Computed values

compound; symmetry; system; functional; remark; result
densified amorphous SiO2; -; one Kr atom, at one cell's bottleneck, in a ring of 8 Si and 8 O atoms, centred 1.69 Å from the nearest atom of the undisturbed glass, closest contact Kr to O 2.60 Å; r2SCAN+rVV10; "not checked against measurements; the glass is a bond-switching model"; "bottleneck energy of the easiest permeation path through the glass, relative to the permeant in vacuum 2.79 eV; diffusion barrier (highest point on the lowest-barrier path through the glass, relative to the lowest-energy site) 2.84 eV; zero-point vibrational energy correction to the permeation barrier height 0.02 eV"
clean silicon (001) surface with a 2×1 reconstruction; -; "reaction SiH4(g) → SiH3* + H* (dissociative adsorption; SiH3 goes to the Ge atom and H to the Si atom) at the two atoms of one dimer (bare Si and bare Ge), surface cell area 2.36 nm²"; rev-vdW-DF2//r2SCAN+rVV10; not checked against measurements; "energy of adsorption before reaction, with negative values for bound states -0.43 eV; overall reaction energy, from the separated reactants to the product -1.67 eV"
the reaction CH3CH2CH* → CH3CH2C* + H* on Al-terminated γ-TiAl(110); -; -; optB88-vdW//rev-vdW-DF2; not checked against measurements; surface reaction energy ΔE, each adsorbate in its own cell -0.41 eV
RuCpEt(CO)2 adsorbed on β-Si3N4(0001) with 6.0 NH2 and 6.0 NH per nm²; -; intact molecule, surface coverage 0.67 nm^-2; HSE06-D3//r2SCAN+rVV10; not checked against measurements; adsorption energy E_ads (negative = exothermic) -0.67 eV
Ga2O3 (amorphous); -; "O atom (bonded to 3 Ga; 2.24 Å from the defect) at an O vacancy (charge 0; the missing O was bonded to 3 Ga; nearest metals Ga at 1.1 Å, Ga at 1.7 Å, Ga at 2.6 Å, Ga at 3.1 Å and Ga at 3.5 Å)"; DFT (r2SCAN); "not checked against measurements; a learned potential made the glass; with the core hole its sign may differ"; "initial-state contribution to the O 1s binding energy shift from the average over O atoms in the defect-free film 0.30 eV; initial-state O 1s core-level binding energy shift relative to the same atom in the defect-free structure 0.32 eV"
SiH2(NEt2)2 adsorbed on Si(100)-(2×1), with one Cl on each dimer atom; -; coverage 0.42 per nm², intact; rev-vdW-DF2//r2SCAN+rVV10; not checked against measurements; adsorption energy E_ads (negative = exothermic) -0.47 eV
Si dangling bond (backed by two O and one Si) with added O near the interface of SiO2 on Si(110); -; a-SiO2 side of interface 1, d = 1.4 Å; hybrid DFT (HSE06); "one site in one model; shallow levels aren't counted; a lower structure may be missing; the passivant also bonds to other atoms"; defect charge stable across the Si bandgap -1 e
potassium (K); Cmcm; crystal structure from r²SCAN, cell edges a, b, c in order of increasing length; HSE06 + Boltzmann transport with a constant mean free path; "the same calculation in r2SCAN missed its lab check; in the main functional it relaxed into a higher symmetry"; "295 K Hall concentration (unsigned, from the mean Hall coefficient) 1.29 ×10²² cm⁻³; Hall mobility at 295 K divided by the mean free path in nm 2.10 cm²/(V s)"
2×1-reconstructed Ge(100) with both atoms of each dimer terminated by one H apiece; -; reaction Ge-H* + Ge2H6 → Ge-GeH3* + GeH4, 1.28 nm² surface unit cell; r2SCAN+rVV10; -; length of the new Ge-Ge bond in the product 2.42 Å
pair of neutral Ne and Sr atoms in vacuum; -; lowest state identified, spin-unrestricted SCF; scalar-relativistic r2SCAN; -; "net number of unpaired spins at a separation of 1.8 Å 0.00; net number of unpaired spins at a separation of 2 Å 0.00; net number of unpaired spins at a separation of 2.2 Å 0.00; net number of unpaired spins at a separation of 2.4 Å 0.00; net number of unpaired spins at a separation of 2.6 Å 0.00; net number of unpaired spins at a separation of 2.8 Å 0.00"
Ag2SrSi2; I4/mmm; cell and coordinates from the r²SCAN meta-GGA; PBEsol + Boltzmann transport with a constant mean free path; "the same calculation in r2SCAN missed its lab check; a component's sign depends on the scattering that is assumed"; "initial slope dρ_H/dB of the ordinary Hall resistivity for B ∥ a at 295 K (negative if electron-like) -0.756 ×10⁻¹⁰ m³/C; ordinary Hall resistivity per unit field ρH/B at 295 K for weak B along c (negative for electron-like conduction) 0.001 ×10⁻¹⁰ m³/C; ordinary ⟨RH⟩ (295 K, B → 0, orientation average) -0.504 ×10⁻¹⁰ m³/C"
bare W(110) slab; -; triisobutylaluminium adsorbed, 1.48 nm² surface unit cell, gas-phase pressure of 10 Pa; transition-state theory on r2SCAN+rVV10; -; log10 of the equilibrium site occupancy (fraction of sites) by the intact molecule at 250 °C, neglecting reactions 0.0